Computed values

Calculations on gaseous MoO2Cl(OiPr) (name: chloro(isopropoxo)dioxomolybdenum) with binary-encounter-Bethe (BEB) theory on G0W0 levels//ωB97X-D3(BJ) (remark: not checked against measurements) yield a Maxwellian-averaged ionization rate coefficient at an electron temperature of 2 eV of 2.4e-16 m³/s, a Maxwellian-averaged ionization rate coefficient at an electron temperature of 3 eV of 2.6e-15 m³/s, a Maxwellian-averaged ionization rate coefficient at an electron temperature of 5 eV of 2.1e-14 m³/s and a Maxwellian-averaged ionization rate coefficient at an electron temperature of 10 eV of 1.2e-13 m³/s.